With HSE06, we obtain for CuAuZnSiSe₄ (I4̄, #82) an effective mass of electrons of 0.12 m₀.
Calculations on Ge₂NiCl₆ (P3̄, #147) with MS1 yield an effective mass of electrons of 3.33 m₀.
With PBEsol, we obtain for ordered Mg₀.₇₅Cd₀.₂₅Se₀.₅Te₀.₅ (R3m, #160) an effective mass of electrons of 0.14 m₀.
Calculations on Zn₃STe₂ (P6₃mc, #186) with r2SCAN+SOC yield an effective mass of electrons of 0.16 m₀.